First-principles data

Q: What does rev-vdW-DF2 give for Zr-for-Ti substitution at one site 2.2 Å below the TiN(100) surface (remark: this method missed its lab check on pure metals)?
A: The energy to replace one titanium atom with zirconium using the elemental solids as reservoirs is 0.73 eV and the energy change on moving the impurity to this site from an equivalent site 4.2 Å below the surface is 0.19 eV.

Q: What does DD-r²SCAN + one-dimensional multiphonon theory with HSE06 coupling give for a tungsten atom occupying a hafnium lattice site paired with a vacancy on the oxygen sublattice in baddeleyite-type HfO2 (O site with 3 Hf ligands, mean bond length 2.08 Å, net spin moment 2 μB when the charge is -2 and 1 μB when it is -3) (remark: the spin is unsure; other routes probably dominate; such values missed their lab check badly, and real capture can be far faster)?
A: The electron trapping cross-section at 300 K, direct multiphonon mechanism, trap charge -2 before capture is 1e-20 cm².

Task: estimate the DFT-r2SCAN result for an O atom (bonded to 3 In; 3.55 Å from the defect) at an O vacancy (charge +2; the missing O was bonded to 3 In and 1 Ga; nearest metals In at 2.3 Å, Ga at 2.4 Å, In at 2.5 Å, In at 3.2 Å and Ga at 3.5 Å) in amorphous In-Ga oxide (In:Ga = 2:1) (remark: not checked against measurements; a learned potential made the glass; without the cell's charged background, about 0.2 eV higher per unit of positive charge; with the core hole its sign may differ).
Answer: initial-state O 1s binding energy relative to the average for oxygen in the defect-free film -0.22 eV and O 1s BE shift (initial state only, same atom, defective minus pristine) 0.12 eV

Task: estimate the rev-vdW-DF2 result for an ordered monolayer of the alcohol C10H5F17O (R-OH → RO* + ½ H2, R = 1H,1H,2H,2H-perfluorodecyl) on bare Ni(111) (2.4 molecules per nm², 1 per cell) (remark: this kind of calculation missed its lab check; such tilts were far too large).
Answer: tilt angle of the tails relative to the surface normal 54 deg

Task: estimate the HSE06 (partly with r²SCAN force constants) + T-matrix and Boltzmann transport result for a chlorine atom occupying a carbon lattice site in 4H-SiC (4H crystal, h site of the C sublattice, uncharged defect, spin 2S = 1, mean over all directions) (remark: the same calculation in r2SCAN missed its lab check; leaves out scattering by the defect's spin or reorientation; from a small supercell, whose images affect the defect strongly).
Answer: lattice thermal conductivity κL (300 K, 1e17 defects/cm³) 470 W/(m K), lattice thermal conductivity κL (300 K, 1e18 defects/cm³) 460 W/(m K), 300 K lattice thermal conductivity at a defect density of 1E19 cm-3 389 W/(m K), phonon thermal conductivity at 300 K and a defect density of 1 × 10²⁰ cm⁻³ 230 W/(m K) and lattice thermal conductivity κL (300 K, 1e21 defects/cm³) 106 W/(m K)

Q: What does PBEsol on HSE06 geometries give for a scandium atom occupying a titanium lattice site in anatase TiO2 (space group I4_1/amd, tetragonal) (charge 0, spin 1/2, about C2v symmetry, nucleus: O with 3 Ti at 1.92 to 2.00 Å, 2.69 Å from the atom with the most spin, mean of 4 alike) (remark: a lower, rearranged state exists)?
A: The ¹⁷O hyperfine coupling (Axx + Ayy + Azz)/3 is -7.26 MHz, the ¹⁷O dipolar hyperfine coupling T (A∥ = a_iso + 2T) is -10.6 MHz, the ¹⁷O CQ is -1.13 MHz and the Voronoi spin population of the atom is 0.067 electrons.

Q: What does DFT-r2SCAN give for an added fluorine atom in amorphous W2C (average over simulation cells, zero-point energy not included) (remark: not checked against measurements; the glass itself settled at a site, which makes this unsure; a most stable site has a host atom moved to another place, and a lower one may have been missed; the search's rougher settings may have chosen the wrong site or path; a learned potential made the glass)?
A: The lowest site solution energy per atom referenced to gaseous F2 is -2.09 eV.

Q: What does r²SCAN+rVV10 give for a gain peak (mostly the umbrella of CH3 bonded to Si) in the infrared difference spectrum (after less before, reacting groups only, field normal to the surface, 20 cm-1 line width) of the step SiMe3(NMe2) → SiMe3* + NMe2* on bare (111)-oriented Ag (1.2 nm² per periodic cell) (remark: such values missed their lab check in r2SCAN+rVV10; the product may have lower forms)?
A: The harmonic wavenumber is 1258 cm^-1.

Q: What does r²SCAN+rVV10 give for Zn/Sn co-substituted AlN in the layered hexagonal phase, kept flat, with cation-site fractions of 8.33% and 8.33%, respectively (zero pressure, one Al40Zn4Sn4N48 SQS)?
A: The ECN of N is 4.4 and the average bond length of N is 1.961 Å.

Task: estimate the RPBE result for GaSb (space group F-43m) (in compression along [111], other stresses relaxed).
Answer: compressive true stress σ_true at 0.8% compressive strain 0.67 GPa, compressive true stress σ_true at 2% compressive strain 1.67 GPa, compressive true stress σ_true at 4% compressive strain 3.35 GPa, compressive true stress σ_true at 6% compressive strain 5.02 GPa, compressive true stress σ_true at 8% compressive strain 6.64 GPa and compressive true stress σ_true at 10% compressive strain 7.87 GPa

Q: What does PBEsol (partly with r²SCAN force constants) + T-matrix and Boltzmann transport give for a beryllium atom occupying a zinc lattice site in ZnInGaO4 (space group R3m, rhombohedral) (ordered structure, neutral defect, directionally averaged) (remark: the same calculation in r2SCAN missed its lab check; the real, disordered material conducts heat much less well)?
A: The defect concentration nd that lowers κL by 10% at 300 K is 1e+20 cm^-3.

Task: estimate the transition-state theory on HSE06-D3(BJ)//r²SCAN+rVV10 result for the reaction NH* → N* + H* (decomposition of an adsorbed fragment; the group's H moves to a surface Ge atom that is bonded to its site) bridging neighbouring atoms of two dimers in one row (Ge and Ge) on otherwise uncovered germanium (001) surface with 2×1 periodicity (in-plane supercell area 2.56 nm²) (remark: r2SCAN+rVV10 missed its lab check on barriers; the surface rearranged as it relaxed).
Answer: log₁₀ of the first-order rate constant for barrier crossing at 300 °C, in s⁻¹ -8.5, log₁₀ of the first-order rate constant for barrier crossing at 400 °C, in s⁻¹ -5.3 and log₁₀ of the first-order rate constant for barrier crossing at 500 °C, in s⁻¹ -2.9